Simulation summary

At the PBEsol level, a substitutional vanadium atom in Cu in Fm-3m shows an on-site magnetic moment of the V point defect, component along the net moment of the supercell of 1.43 μ_B.